HgCdSeTe [R3m] by Stillinger-Weber (force field) (remark: without LO-TO splitting) -> highest optical phonon frequency at Γ 240 cm-1
ordered In0.5Ga0.5P [P3m1], (0001) in-plane biaxial strain of +1.2% by PBEsol -> elastic strain energy 3.006 meV/atom, ⟨σ_∥⟩ (tension positive) 1.819 GPa